crystal; symmetry; functional; remark; result
In2Si2S3O3; #1; r2SCAN+D3(BJ)-ATM; doubtful: it includes the strain energy of another functional's geometry; formation energy per atom -1.4 eV per atom
ordered Si0.5Ge0.25Sn0.25; #8; GFN1-xTB (tight binding); -; volume 24 Å³ per atom